First-principles data

DFT-r2SCAN predicts that the (101) La3NbO7 surface [Cmcm, orthorhombic] (a half layer of O termination above O and O, from the bulk band edges) has a valence band maximum below the vacuum level of 6.0 eV. DFT-r2SCAN predicts that the (510) Ge5TeSe4 surface [C2/m, monoclinic] (Ge5TeSe4 termination above Ge5TeSe4, from the bulk band edges) has a valence band maximum below the vacuum level of 4.3 eV. r²SCAN+U gives the (010) Co2(SeO3)F2 surface [Pnma, orthorhombic] (F termination above Co, from the bulk band edges) a valence band maximum below the vacuum level of 6.8 eV. DFT-HSE06 gives the (112) defect chalcopyrite CdGa2Se4 surface (1.5 Se (out of 2 Se) termination above CdGa2, from the bulk band edges) a valence band maximum below the vacuum level of 6.8 eV. DFT-HSE06 gives the (101) Zn2SnSe4 surface [I-42m, tetragonal] (Se termination above Zn, from the bulk band edges) a valence band maximum below the vacuum level of 6.3 eV. DFT-r2SCAN predicts that the (010) RbNaTiO3 surface [C2/c, monoclinic] (Rb termination above O, from the bulk band edges) has a valence band maximum below the vacuum level of 3.5 eV. DFT-r2SCAN gives the (01-11) surface of Sr3Mg2Cu2As4 [P-3m1] (ending in Sr (out of SrAs) over Cu, As (out of SrAs) and As, from the bulk band edges) a valence band maximum below the vacuum level of 2.1 eV. r²SCAN+U predicts that the (010) SrFe(PO4)F2 surface [P21/c, monoclinic] (O termination above Sr, from the bulk band edges) has a valence band maximum below the vacuum level of 6.2 eV. DFT-r2SCAN gives the (011) La2SnO2S3 surface [Pnma, orthorhombic] (La termination above S, from the bulk band edges) a valence band maximum below the vacuum level of 5.1 eV. DFT-HSE06 gives the (112) CaBiS2F surface [P4/nmm, tetragonal] (CaS termination above Bi, from the bulk band edges) a valence band maximum below the vacuum level of 4.8 eV. r²SCAN+rVV10 predicts that the (010) surface of ZrSnF6 [P2/c] (ending in Sn over 2 F, from the bulk band edges) has a valence band maximum below the vacuum level of 6.3 eV. DFT-r2SCAN predicts that the (100) CuInSiS4 surface [I-4, tetragonal] (a half layer of S termination above S, from the bulk band edges) has a valence band maximum below the vacuum level of 6.5 eV.